* Hg2SSe (P3m1): PBEsol lattice parameter a 4.252 Å, c-axis lattice parameter 6.963 Å, mass per unit volume 7.803 g/cm3, average distance from each atom to its closest neighbor 2.579 Å, minimum first-shell distance around Se 2.638 Å, first-shell Se bond distance (max.) 2.670 Å
* TaNb2VO10 (Pm): r2SCAN lattice parameter a 3.825 Å, cell parameter along the b axis 3.773 Å, c-axis lattice parameter 12.85 Å, mass per unit volume 5.173 g/cm3, average distance from each atom to its closest neighbor 1.862 Å, conventional unit cell angle β 91.42 deg
* Zr3TiO8 (Amm2): PBE lattice parameter a 3.582 Å, cell parameter along the b axis 7.111 Å, c-axis lattice parameter 10.61 Å, mass per unit volume 5.526 g/cm3, average distance from each atom to its closest neighbor 2.006 Å
* NbRhCoAg (Pmmm): r2SCAN lattice parameter a 3.535 Å, cell parameter along the b axis 4.019 Å, c-axis lattice parameter 4.049 Å, mass per unit volume 10.47 g/cm3, average distance from each atom to its closest neighbor 2.676 Å, minimum first-shell distance around Ag 2.676 Å
* GeSi3O8 (C2/m): PBEsol lattice parameter a 8.487 Å, cell parameter along the b axis 5.474 Å, c-axis lattice parameter 4.255 Å, mass per unit volume 4.786 g/cm3, average distance from each atom to its closest neighbor 1.780 Å, conventional unit cell angle β 90.44 deg
* W2MnNi3Ga2 (Pn-3m): PBE lattice parameter a 5.917 Å
* AuCuSn8 (C222), +1% axial strain in the [100] direction: PBEsol lattice parameter a 6.501 Å, cell parameter along the b axis 11.54 Å, c-axis lattice parameter 6.440 Å, mass per unit volume 8.316 g/cm3, average distance from each atom to its closest neighbor 2.774 Å, minimum first-shell distance around Au 2.857 Å
* Ta2TiC3 (C2/m): PBEsol lattice parameter a 13.56 Å, cell parameter along the b axis 3.112 Å, c-axis lattice parameter 6.219 Å, mass per unit volume 11.59 g/cm3, average distance from each atom to its closest neighbor 2.178 Å, conventional unit cell angle β 103.3 deg
* La2PtSiO6 (R-3): PBEsol lattice parameter a 5.686 Å, c-axis lattice parameter 12.83 Å, mass per unit volume 8.278 g/cm3, average distance from each atom to its closest neighbor 1.965 Å
* CeN2 (Fm-3m), pressure: 6 GPa: PBEsol lattice parameter a 5.391 Å, mass per unit volume 7.126 g/cm3, average distance from each atom to its closest neighbor 2.335 Å, average distance from the Ce site to its 8 nearest neighbors 2.335 Å
* CaPbZr2O6 (Pmm2): PBE lattice parameter a 4.090 Å, cell parameter along the b axis 8.218 Å, c-axis lattice parameter 4.380 Å, mass per unit volume 5.930 g/cm3, average distance from each atom to its closest neighbor 2.114 Å
* SnPtTe4 (P2/m): PBEsol lattice parameter a 5.395 Å, cell parameter along the b axis 4.131 Å, c-axis lattice parameter 7.256 Å, mass per unit volume 8.464 g/cm3, average distance from each atom to its closest neighbor 2.762 Å, conventional unit cell angle β 90.69 deg